{"compound": "LaAg8Mn7F48", "space_group": "P1", "method": "r²SCAN+U", "formation energy [eV per atom]": -2.1}
{"compound": "ZrIr", "space_group": "Pnma", "system": "(211) surface plane", "method": "r2SCAN", "work function [eV]": 4.0}
{"compound": "Li2ZnSi2Te2Se4", "space_group": "Fdd2", "method": "r²SCANh", "calculated least direct gap [eV]": 3.12, "calculated band gap with spin-orbit coupling [eV]": 2.78, "density [g/cm³]": 4.17, "energy above competing phases [meV/atom]": 23}
{"compound": "HgRhSiO4(OH)", "space_group": "Pnma", "method": "PBEsol", "bulk modulus [GPa]": 145}
{"compound": "Ba5Al5Sn", "space_group": "P-6m2", "method": "r2SCAN", "volume [Å³ per atom]": 33}
{"compound": "Al4O2(BO4)(BO3)", "space_group": "Cmc2_1", "system": "(010) surface plane", "method": "band alignment in G0W0 (on r²SCAN's bands)", "ionisation energy by G0W0 at the most stable face [eV]": 10.38, "electron affinity by G0W0 at the most stable face [eV]": 1.68}
{"compound": "CuMnS2", "space_group": "R3m", "system": "(10-17) surface plane", "method": "r2SCAN", "surface energy [J/m²]": 0.5}
{"compound": "Li3Ag14IBr18", "space_group": "P31m", "method": "r²SCAN+D4", "formation energy [eV per atom]": -0.6}
{"compound": "LaWB4", "space_group": "P2/m", "method": "r²SCAN+rVV10", "volume [Å³ per atom]": 12}
{"compound": "Zr6Ni7Ga16", "space_group": "Fm-3m", "method": "r2SCAN", "formation energy [eV per atom]": -0.5}
{"compound": "Cs3Li2CuTe3", "space_group": "Cmme", "system": "(001) surface plane", "method": "r²SCAN+rVV10", "semilocal ionisation energy [eV]": 1.78, "semilocal electron affinity [eV]": 0.22}
{"compound": "Mg17Zn5Ga2Se24", "space_group": "Pm", "system": "(101) surface plane", "method": "r2SCAN", "surface energy [J/m²]": 0.5}
{"compound": "ordered Ge0.25Si0.75", "space_group": "R-3m", "method": "the study of doping limits (r²SCAN, against HSE06's band edges)", "p-type doping limit above the valence-band top [eV]": -1.53, "n-type doping limit below the conduction-band bottom [eV]": -1.27}
{"compound": "KNaSnS3", "space_group": "Pnma", "system": "(101) surface plane", "method": "r2SCAN", "surface energy [J/m²]": 0.3}
{"compound": "Ta17Se3S4", "space_group": "C2/m", "method": "r2SCAN", "net magnetic moment [μB per atom]": 0.0}
{"compound": "RhB", "space_group": "P-6m2", "method": "r2SCAN", "bulk modulus [GPa]": 284}
{"compound": "SnTa2SeS4", "space_group": "P2_1/c", "method": "r²SCAN+rVV10", "bulk modulus [GPa]": 44}
{"compound": "Ni3Ga2Al", "space_group": "P-3m1", "method": "r2SCAN", "shear modulus [GPa]": 61, "Young's modulus [GPa]": 163}
{"compound": "Y23Fe8SbO48", "space_group": "P1", "system": "(010) surface plane, slab: large", "method": "the study of adsorption in HSE06+D4 (starting from r²SCAN's structures)", "remark": "on one of two sides that nearly tie", "adsorption energy of H by HSE06+D4 [eV]": -0.33}
{"compound": "(NH4)3RbSn4Cl8F4", "space_group": "P1", "method": "r2SCAN", "hole self-trapping energy [eV]": 0.87, "depth of the self-trapped hole's level [eV]": 2.19}
{"compound": "CaSnSe2", "space_group": "P4/mmm", "method": "r²SCAN+rVV10", "density [g/cm³]": 4.98, "energy above competing phases [meV/atom]": 24, "cohesive energy [eV/atom]": 4.15, "states at Fermi level [per eV per atom]": 0.00}
{"compound": "Y3GeTe2", "space_group": "Immm", "method": "r²SCAN+rVV10", "net magnetic moment [μB per atom]": 0.0}
{"compound": "LaO", "space_group": "P4/nmm", "method": "r2SCAN", "density [g/cm³]": 7.27, "energy above competing phases [meV/atom]": 64, "cohesive energy [eV/atom]": 6.39, "states at Fermi level [per eV per atom]": 0.45}
{"compound": "Ca5Y4Ge10", "space_group": "Amm2", "system": "(001) surface plane", "method": "r2SCAN", "surface energy [J/m²]": 0.5}
{"compound": "Mg2InPSe2", "space_group": "Imm2", "method": "r²SCAN+rVV10", "net magnetic moment [μB per atom]": 0.0}
{"compound": "FeTiMo15S31", "space_group": "P1", "method": "r2SCAN", "remark": "the magnetic order is undecided", "largest atomic moment [μB]": 3.19, "magnetisation [T]": 0.04, "size of the spin polarisation at Fermi level [%]": 0.00, "lead of parallel spins over the best other order [meV per magnetic atom]": 0.0}
{"compound": "Cs2Au", "space_group": "P6_3/mmc", "method": "r²SCAN+rVV10", "remark": "the magnetic order is undecided", "largest atomic moment [μB]": 0.02, "magnetisation [T]": 0.03, "size of the spin polarisation at Fermi level [%]": 20}
{"compound": "Cu3Ta7O19", "space_group": "P6_3/m", "system": "(10-10) surface plane", "method": "r2SCAN", "ionization potential [eV]": 6.3}
{"compound": "MgIr2O6", "space_group": "P321", "method": "r2SCAN", "volume [Å³ per atom]": 10}
{"compound": "CsB4O6", "space_group": "P-3", "method": "r2SCAN", "volume [Å³ per atom]": 14}
{"compound": "K2WO(O2)F4", "space_group": "Cmc2_1", "method": "r²SCAN+rVV10", "formation energy [eV per atom]": -2.5}
{"compound": "CsLi3Ba4Sb3", "space_group": "P-6m2", "system": "(0001) surface plane", "method": "r²SCAN+rVV10", "surface energy [J/m²]": 0.2}